DFT results

With r²SCAN+rVV10, we obtain for HF-treated amorphous HfO2 with 0.8 HF/nm² adsorbed on a surface that started with 6.7 OH/nm² (1.20 nm² supercell) (remark: a rebuilt layer, which a real surface needn't reach; from a provisional projection; one patch of a glass that a learned potential made) an initial mean ICOHP of intact Hf–O backbonds, surface Hf later bonded to 1 added F of -4.87 eV.
With LC-ωPBE-D3(BJ)/SMD//B3LYP-D4, we obtain for Si-O bond breaking by HF2⁻(aq) in SiO2 modeled as a SiF3-OSiH3 cluster (6 additional explicit water molecules, 1 M etchant, associative pathway, not the lowest path found) (remark: this method missed its lab check; rough, as a constrained structure stands in for a saddle) a Gibbs free energy barrier at 25 °C (largest rise from the reactants or any preceding minimum) of 30.6 kJ/mol.